First-principles data

Calculations on Ru5CoAl6 in No. 65 with MS-PBEl yield a DOS near EF (about ±0.4 eV) of 0.707 states/eV per atom.

Calculations on Ti2VC in No. 194 with GGA-PBEsol (remark: doubtful: the cell's symmetry or starting geometry may have kept it from a lower structure) yield a DOS near EF (about ±0.4 eV) of 1.002 states/eV per atom.

Calculations on Cr5Al8 in R3m with GGA-PBEsol yield a DOS near EF (about ±0.4 eV) of 0.841 states/eV per atom, a spin polarisation near the Fermi level of 0.07 % and a largest local spin magnetic moment μ_spin of 0.812 μB.

Calculations on ZrNb2N3 in No. 155 with GGA-PBEsol yield a DOS near EF (about ±0.4 eV) of 0.333 states/eV per atom.

With GGA-PBEsol, we obtain for a niobium dopant on a molybdenum site in MoP2 in No. 36 (1/12 substitution) a DOS near EF (about ±0.4 eV) of 0.211 states/eV per atom.

Calculations on K substituting for Ba in Ba2Mg17 in R-3m (1 in 4) with AM05 yield a DOS near EF (about ±0.4 eV) of 0.508 states/eV per atom.

Calculations on Ta substituting for Nb in a sheet of NbAsSe5 (1 in 4) with HSE12s yield a DOS near EF (about ±0.4 eV) of 0.289 states/eV per atom.

Calculations on N substituting for C (next to 1 Hf, 2 Nb and 3 Ta) in Hf2Ta3Nb3C8 in C2/m (12.5% N) with GGA-PBEsol yield a DOS near EF (about ±0.4 eV) of 0.295 states/eV per atom.

Calculations on InAlNSb in No. 156 with revTPSS yield a DOS near EF (about ±0.4 eV) of 0.158 states/eV per atom.

Calculations on neutral interstitial boron in CoNiInSb in No. 51 (32-atom host supercell) with HSE03 yield a DOS near EF (about ±0.4 eV) of 0.352 states/eV per atom, a spin polarisation near the Fermi level of -0.64 % and a largest local spin magnetic moment μ_spin of 1.669 μB.

With r2SCAN+SOC, we obtain for a neutral oxygen vacancy defect in Zr5N5O2 in No. 12 (36-atom host supercell) a DOS near EF (about ±0.4 eV) of 0.154 states/eV per atom.

Calculations on a scandium dopant on an aluminum site in CsCl-type CoAl (1/16 substitution) with r2SCAN+SOC yield a DOS near EF (about ±0.4 eV) of 0.440 states/eV per atom.

With vdW-DF-cx, we obtain for a nitrogen dopant on a sulfur site (site 1 of 3) in Ta4MoS3Se7 in No. 8 (1/9 substitution) a DOS near EF (about ±0.4 eV) of 0.514 states/eV per atom.

Calculations on a neutral scandium vacancy defect (11-fold site) in Sc4RuRh2Sn in No. 166 (32-atom host supercell) with HSE06 hybrid DFT yield a DOS near EF (about ±0.4 eV) of 0.427 states/eV per atom.

With HSE06 hybrid DFT, we obtain for a neutral C vacancy in Sc6C2PSe3 in P-1 (36-atom cell) a DOS near EF (about ±0.4 eV) of 0.255 states/eV per atom.

With r2SCAN+rVV10, we obtain for a cobalt dopant on a platinum site in PtAgCu2 in No. 166 (25% Co-doped) a DOS near EF (about ±0.4 eV) of 0.385 states/eV per atom, a spin polarisation near the Fermi level of -15.69 %, a total magnetic moment per cell of 1.815 μB and a largest local spin magnetic moment μ_spin of 2.033 μB.

Calculations on a neutral Ni vacancy in ScNi4Cu in F-43m (24-atom cell) with r2SCAN+rVV10 (remark: doubtful: the cells may be in different spin or electronic states, so their differences needn't come from the stated change) yield a DOS near EF (about ±0.4 eV) of 0.808 states/eV per atom.

Calculations on As substituting for S (site 2 of 5) in NbW2S5Te in Cm (20% As) with rVV10 yield a DOS near EF (about ±0.4 eV) of 0.523 states/eV per atom.

Calculations on CrRu3Al2 in No. 65 with GGA-PBEsol yield a DOS near EF (about ±0.4 eV) of 0.623 states/eV per atom, a spin polarisation near the Fermi level of 36.30 % and a largest local spin magnetic moment μ_spin of 0.922 μB.

With MGGAC, we obtain for MoVS3Se in Pmm2 a DOS near EF (about ±0.4 eV) of 0.483 states/eV per atom.

Calculations on Pd3Ni3GeSi5 in P4mm with GGA-PBEsol yield a DOS near EF (about ±0.4 eV) of 0.306 states/eV per atom.

With DFT-LDA, we obtain for Mg3NbIr4 in No. 123 a DOS near EF (about ±0.4 eV) of 0.272 states/eV per atom.

Calculations on Zn7Al in P-6m2 with HISS yield a DOS near EF (about ±0.4 eV) of 0.171 states/eV per atom.

Calculations on a neutral calcium vacancy defect in Ca3Ni4Si4 in No. 217 (33-atom host supercell) with rMS-RPBEl yield a DOS near EF (about ±0.4 eV) of 0.510 states/eV per atom.

Calculations on a fluorine dopant on an oxygen site (next to 2 Al and 1 Pt) in PtAlO4 in No. 109 (1/16 substitution) with GGA-PBEsol yield a DOS near EF (about ±0.4 eV) of 0.409 states/eV per atom.

Calculations on an oxygen dopant on a nitrogen site (site 1 of 3) in ScHf4N5 in No. 12 (1/15 substitution) with r2SCAN+D3(BJ)-ATM yield a DOS near EF (about ±0.4 eV) of 0.283 states/eV per atom.

Calculations on Zr substituting for Hf in HfMoN in P4/nmm (25% Zr) with MS0 yield a DOS near EF (about ±0.4 eV) of 0.379 states/eV per atom.

Calculations on Zr8Zn3CdO2 in No. 1 with r2SCAN+D3(BJ)-ATM yield a DOS near EF (about ±0.4 eV) of 0.716 states/eV per atom.

Calculations on a neutral chromium interstitial in FrCrN2 in No. 227 (32-atom host supercell) with r2SCAN+rVV10 yield a DOS near EF (about ±0.4 eV) of 0.294 states/eV per atom, a spin polarisation near the Fermi level of 30.64 %, a total magnetic moment per cell of 11.78 μB and a largest local spin magnetic moment μ_spin of 2.836 μB.

Calculations on a neutral Co-on-Ir antisite in Sc2IrCo in Fm-3m (32-atom cell) with vdW-DF-C09 yield a DOS near EF (about ±0.4 eV) of 0.457 states/eV per atom, a spin polarisation near the Fermi level of 9.87 %, a total magnetic moment per cell of 2.132 μB and a largest local spin magnetic moment μ_spin of 0.408 μB.

Calculations on a lead dopant on an antimony site in Ba6PtSb2 in No. 157 (1/6 substitution) with r2SCAN meta-GGA yield a DOS near EF (about ±0.4 eV) of 0.840 states/eV per atom.

With GGA-PBEsol, we obtain for ordered Hf0.5Zr0.5Au in No. 99 a DOS near EF (about ±0.4 eV) of 0.515 states/eV per atom, a G_Hill of 67.52 GPa, a Hill-averaged Young's modulus of 176.2 GPa, a second-order elastic constant C11 of 203.5 GPa, a second-order elastic constant C12 of 125.3 GPa and a second-order elastic constant C13 of 119.3 GPa.